At the r²SCAN on HSE06 geometries level, the Al$_\text{Zn}$-V$_\text{In}$ complex in indium gallium zinc oxide (InGaZnO$_4$) (P2/m) (Ga and Zn ordered in rows, charge -1, spin 1/2, on the In site with 6 O at a mean 2.19 Å, about Cs symmetry, nucleus: In with 6 O at 2.11 to 2.29 Å, 3.97 Å from the atom with the most spin, mean of 2 alike) shows an indium-115 quadrupole coupling constant eQV_zz/h of -128 MHz and a local spin population from Voronoi analysis of 0.000 electrons.

According to r²SCAN+rVV10, the etch step *Ga + *OH + HCl(g) + H2O(g) → *Ga-Cl + H2O(g) + H2O(g) (HCl turning OH into H2O, with H2O as the proton's relay) on GaN(10$\bar{1}$0) with all top-layer Ga and N atoms singly terminated by OH and H, respectively (in-plane cell area of 0.99 nm²) has a length of the newly formed Ga–Cl bond in the product of 2.20 Å.

At the r²SCAN on r²SCAN+rVV10 geometries level, the reaction Si-C + HF → Si-F + H-C of one molecule with one Si-C bond in amorphous SiBCN with 8% H (modelled as Si28B24N54C8H10) (at one 1.9 Å bond picked as typical, with the attacked Si bonded to 3 N and 1 C, and the leaving C to 2 B and 2 Si at angles of 99°, 107° and 119° to the bond) (remark: the same calculation in r2SCAN+rVV10 missed its lab check on reaction energies; the glass is a bond-switching model; other bonds change too; this glass's gap and easiest reactions may be those of defects; the molecule splits at another bond first) shows a ΔE$_{rxn}$ (vs. free molecule + empty glass, negative = favourable) of -0.03 eV.

At the detailed balance with unit sticking on rev-vdW-DF2 level, CoCp(CO)2 adsorbed on Co(0001) (remark: this method missed its lab check on binding energies) shows a log10 of the rate constant for desorption in s⁻¹ at 200 °C of -8.3, a log10 of the rate constant for desorption in s⁻¹ at 300 °C of -3.6 and a log10 of the rate constant for desorption in s⁻¹ at 400 °C of -0.3.

According to ωB97M-V//ωB97X-D3(BJ), the gas-phase dissociation CoCp(CO)(N2)⁻ → Co(CO)(N2)⁻ + Cp (remark: not checked against measurements; the double hybrid and the other functionals disagree; spin-contaminated; the ion is at best metastable) has a dissociation energy at 0 K of 3.11 eV.

At the scalar-relativistic r²SCAN level, an isolated Li⁰–Ta⁰ atom pair (lowest unrestricted SCF solution located) shows a S² expectation value at an internuclear distance of 1.5 Å of 0.00, a S² expectation value at an internuclear distance of 1.6 Å of 6.17, a S² expectation value at an internuclear distance of 1.8 Å of 6.09, a S² expectation value at an internuclear distance of 2 Å of 6.06 and a S² expectation value at an internuclear distance of 2.2 Å of 6.06.

At the DFT (PBEsol) level, the Σ57 (227)[1-10] symmetric tilt grain boundary in fcc Al (remark: not checked against measurements) shows an ideal work of separation of 1.90 J/m^2.

At the DFT (r2SCAN) level, the Pt-Cu-In compound Pt$_2$CuIn (P4/mmm) (r2SCAN lattice parameters and atomic positions) shows a v$_F$ (Fermi-surface average) of 8.41 ×10⁵ m/s.

At the DFT (r2SCAN) level, substitutional Ni on the Si site at the C core of the basal 30° Shockley partial dislocation in C1 Si1 (P6$_3$mc) (4H polytype, Burgers vector 1/3⟨1-100⟩, line along ⟨11-20⟩, glide plane (0001), core structure: glide set, with its core atoms paired along the line, one defect per 12.3 Å of line) (remark: not checked against measurements) shows an ε(0/-1) − E$_{VBM}$,bulk at the core of 1.05 eV, a charge transition level ε(+1/0) in the bulk, relative to the VBM of 0.33 eV, a charge transition level ε(0/-1) in the bulk, relative to the VBM of 0.77 eV and a charge transition level ε(-1/-2) in the bulk, relative to the VBM of 2.13 eV.

According to harmonic transition-state theory on RPBE//rev-vdW-DF2, the reaction Si(CH3)(N(C(CH3)(NCH3))(CH3))* → SiN(C(CH3)(NCH3))(CH3)* + CH3* on Ru(0001) has a log10 of the rate constant of the forward reaction in s⁻¹ at 200 °C of -1.1, a log10 of the rate constant of the forward reaction in s⁻¹ at 300 °C of 1.4, a log10 of the rate constant of the forward reaction in s⁻¹ at 400 °C of 3.1 and a log₁₀(k_−1/s⁻¹), reverse step, per site with θ = 1 for each reacting adsorbate, T = 300 °C of 6.4.

According to scalar-relativistic r²SCAN, an isolated Zn⁰–Kr⁰ atom pair (putative electronic ground state) has an energy gap between the two lowest electronic configurations found at 0.45 Å of 0.20 eV, an energy gap between the two lowest electronic configurations found at 0.5 Å of 0.69 eV, an energy gap between the two lowest electronic configurations found at 0.6 Å of 0.06 eV and an energy gap between the two lowest electronic configurations found at 0.7 Å of 0.80 eV.

At the DFT (LDA) level, La-doped polar orthorhombic Hf$_{0.5}$Zr$_{0.5}$O$_2$ (Pca2₁) with La on 6.25% of cation sites and charge-compensating vacancies on 1.56% of O sites ((001) film, +3% biaxial strain, Hf$_{15}$Zr$_{15}$La$_2$O$_{63}$ SQS cell, single domain, axis 1 = long axis, axis 3 ∥ P (fluorite reference)) (remark: not checked against measurements) shows a d33,f (clamped film, out-of-plane) of -7.97 pm/V.

At the rev-vdW-DF2 level, NH on S's site in free-standing monolayer 1T-HfS2 (remark: a lower bound, as the guest's own compounds aren't counted; not checked against measurements) shows a zero-charge formation energy under hafnium-rich conditions, with nitrogen from N$_2$ gas and hydrogen from H$_2$ gas of -2.31 eV and a zero-charge formation energy under sulfur-rich conditions, with nitrogen from N$_2$ gas and hydrogen from H$_2$ gas of 0.04 eV.

At the DFT (LDA) level, a 3-layer stack of BN in Ab Ca Ab stacking (sites lettered from the bottom, anions in capitals, doped by two symmetric gates, carriers at 300 K, atoms held fixed) (remark: not checked against measurements) shows a fraction of the added charge held by layer 1 from the bottom with the stack doped to 3×10¹³ holes per cm² of 0.28, a fraction of the added charge held by layer 2 from the bottom with the stack doped to 3×10¹³ holes per cm² of 0.43, a fraction of the added charge held by layer 3 from the bottom with the stack doped to 3×10¹³ holes per cm² of 0.28, a fraction of the added charge held by layer 1 from the bottom with the stack doped to 1×10¹³ holes per cm² of 0.18, a fraction of the added charge held by layer 2 from the bottom with the stack doped to 1×10¹³ holes per cm² of 0.65 and a fraction of the added charge held by layer 3 from the bottom with the stack doped to 1×10¹³ holes per cm² of 0.18.

At the optB88-vdW//rev-vdW-DF2 level, adsorbed RuCl on the Ru/Si-terminated (110) surface of CsCl-type RuSi (remark: the same calculation in rev-vdW-DF2 missed its lab check) shows an energy of formation from Ru(s), HCl(g) and H$_2$(g) of 0.15 eV.

According to CCSD(T)//ωB97X-D3(BJ), the gas-phase ion-pair dissociation e⁻ + RuClBr$_2$ → RuClBr⁺ + Br⁻ + e⁻ (remark: not checked against measurements) has a thermochemical threshold E$_{th}$(0 K) of 8.21 eV.